DFT (r2SCAN) run on Ba2Pt6GeSb [R-3m] finished: permittivity at 633 nm (ε1) = 2.6, permittivity at 633 nm (ε2) = 15
DFT (r2SCAN) run on Sr4YZn5 [P4/mmm] finished: interband ε2 (3 eV) = 5.8, interband ε2 (5 eV) = 4.7